Simulation summary

monoclinic MoO2Br2 in #9 by HSE06 + spin-orbit coupling → undoped electrical conductivity over relaxation time at 900 K 4.4e-05 ×10¹⁸ per Ω m s
orthorhombic CdKF3, holes by r²SCAN + spin-orbit coupling → maximum PF/τ at 300 K 35 ×10¹⁰ W/(m K² s), maximum PF/τ at 600 K 63 ×10¹⁰ W/(m K² s), maximum PF/τ at 900 K 82 ×10¹⁰ W/(m K² s)
orthorhombic ordered Hf0.5Ti0.5O2 in #18 by r2SCAN → position of the strongest Raman peak 409 cm⁻¹, percent area of the most intense Raman band 13, Raman scattering efficiency of the most intense mode 300 ×10⁻⁹ per cm per sr, Raman scattering efficiency integrated over the whole spectrum 2400 ×10⁻⁹ per cm per sr, isotropic average of the electronic dielectric tensor 5.52
orthorhombic SnAg2CaSe4 in #23 by r²SCAN+rVV10 and r²SCAN → longitudinal e_max 0.51 C m⁻², magnitude of d_h 0.0 pC/N, max. thickness-mode k² 4.4 %, largest effective e_31 of a substrate-clamped film 1.27 C m⁻², maximum piezoelectric energy-harvesting figure of merit (FOM) 8.7 GPa
rhombohedral ordered SrSe0.75S0.25 in #166 by r²SCAN+rVV10 → root-mean-square displacement of Sr along one axis at 0 K 0.043 Å, root-mean-square displacement of Se along one axis at 0 K 0.044 Å, root-mean-square displacement of S along one axis at 0 K 0.054 Å
orthorhombic CuCeCsS3 in #63, at 600 K by r²SCAN+rVV10 → κ-weighted median phonon group velocity for transport along the most conductive direction 1.4 km s⁻¹, median τ_ph (heat carriers, highest-κ direction) 4.8 ps
rhombohedral ordered Ba1.5Sr0.5YSbO6 in #146 by r2SCAN → max. polar LO freq. 756 cm⁻¹
triclinic Ti6BaO13 in #2 by r2SCAN → first moment of the normalized barium partial phonon density of states 86 cm⁻¹, first moment of the normalized titanium partial phonon density of states 301 cm⁻¹, first moment of the normalized oxygen partial phonon density of states 436 cm⁻¹
rhombohedral ScSbSe3 in #160, n-type carriers by HSE06 + spin-orbit coupling → Seebeck coefficient at 600 K and a carrier concentration of 1e+18 cm⁻³ -516 μV/K, Seebeck coefficient at 600 K and a carrier concentration of 1e+19 cm⁻³ -321 μV/K, Seebeck coefficient at 600 K and a carrier concentration of 1e+20 cm⁻³ -154 μV/K, Seebeck coefficient at 600 K and a carrier concentration of 1e+21 cm⁻³ -92 μV/K
rhombohedral SrLi4P2 in #166, n-type carriers by HSE06 + spin-orbit coupling → Seebeck coefficient at 600 K and a carrier concentration of 1e+18 cm⁻³ -613 μV/K, Seebeck coefficient at 600 K and a carrier concentration of 1e+19 cm⁻³ -415 μV/K, Seebeck coefficient at 600 K and a carrier concentration of 1e+20 cm⁻³ -225 μV/K, Seebeck coefficient at 600 K and a carrier concentration of 1e+21 cm⁻³ -81 μV/K
orthorhombic ZnBaO2 in #62 by r2SCAN → ΔE_f -2.22 eV per atom
Sr2ZnIrO6 in I4/m by r2SCAN → E above hull 0.0 meV per atom, cohesive energy of the solid 4.93 eV per atom, theoretical density 7.11 g/cc, formation energy E_f calculated with spin–orbit coupling (SOC) -2.017 eV per atom
monoclinic YSb3O9 in #11, at 600 K by r2SCAN → lattice thermal conductivity κ_L 6.1 W/mK, isotopically pure κ_ph 6.1 W/mK, lattice thermal conductivity including grain-boundary scattering (100 nm grains) 4.5 W/mK, lattice thermal diffusivity (D_lat) 2.0 mm²/s, ρc_v 3.10 MJ/(m³ K), specific-heat-weighted anharmonic phonon linewidth in percent of frequency 2.6
C4H8BNaO4 in C2/c by r²SCAN+rVV10 → E above hull 188 meV per atom, cohesive energy of the solid 4.60 eV per atom, theoretical density 1.65 g/cc
NaCdVO4 in Cmcm by r2SCAN → root-mean-square displacement of Na along one axis at 298 K 0.157 Å, root-mean-square displacement of Cd along one axis at 298 K 0.092 Å, root-mean-square displacement of V along one axis at 298 K 0.078 Å, root-mean-square displacement of O along one axis at 298 K 0.110 Å
SrSn2As2 in R-3m by r²SCAN + spin-orbit coupling (remark: The undoped crystal's own electrons and holes change the coefficient by 10 μV/K or more up to 10¹⁹ per cm³ at 300 K, up to 10²⁰ at 600 K and up to 10²⁰ at 900 K, and the second set's often at heavier doping and lower temperature too. Those values, of which some even have their sign reversed, hang on the gap, and on giving electrons and holes the same relaxation time. r2SCAN usually makes a gap too narrow. HSE06 gives these bands a gap of 0.03 eV) → undoped electrical conductivity over relaxation time at 300 K 0.77 ×10¹⁸ per Ω m s, undoped electrical conductivity over relaxation time at 600 K 3.9 ×10¹⁸ per Ω m s, undoped electrical conductivity over relaxation time at 900 K 8.8 ×10¹⁸ per Ω m s
monazite-type LaAsO4 in #14, n-type carriers by r²SCAN + spin-orbit coupling → Seebeck coefficient at 900 K and a carrier concentration of 1e+18 cm⁻³ -652 μV/K, Seebeck coefficient at 900 K and a carrier concentration of 1e+19 cm⁻³ -454 μV/K, Seebeck coefficient at 900 K and a carrier concentration of 1e+20 cm⁻³ -263 μV/K, Seebeck coefficient at 900 K and a carrier concentration of 1e+21 cm⁻³ -103 μV/K
rhombohedral CrScSr3O6 in #167 by r²SCAN+U and HSE06 → ν of the strongest IR band 330 cm⁻¹, intensity of the strongest infrared line 3158 km/mol, summed IR intensity ΣI_IR 7848 km/mol, max. polar LO freq. 640 cm⁻¹
monoclinic InB5O10H2 in #5 by r2SCAN → largest thickness-shear coupling k² 0.9 %, largest effective e_31 of a substrate-clamped film 0.39 C m⁻², maximum piezoelectric energy-harvesting figure of merit (FOM) 2.4 GPa
hexagonal Ga2InAu2 in #194 by r2SCAN → first moment of the normalized gold partial phonon density of states 87 cm⁻¹, first moment of the normalized indium partial phonon density of states 106 cm⁻¹, first moment of the normalized gallium partial phonon density of states 136 cm⁻¹
Ruddlesden–Popper Mn2Ca3O7 in #36, at 300 K by r²SCAN+U → frequency below which phonons contribute 50% of κ_L 73 cm⁻¹, frequency below which phonons contribute 90% of κ_L 276 cm⁻¹
BiCuP2Se6 in R-3, at 300 K by r²SCAN+rVV10 → κ_L,a 1.2 W/mK, b-axis lattice thermal conductivity 1.2 W/mK, κ_lat (c axis) 0.52 W/mK
hexagonal Al12CaO19 in #186 by r2SCAN → max. polar LO freq. 923 cm⁻¹
orthorhombic RuSm3O7 in #38, at 300 K by r2SCAN → a-axis lattice thermal conductivity of a single 100 nm grain 2.5 W/mK, b-axis lattice thermal conductivity of a single 100 nm grain 1.7 W/mK, lattice thermal conductivity along the c axis within a single 100 nm grain 1.6 W/mK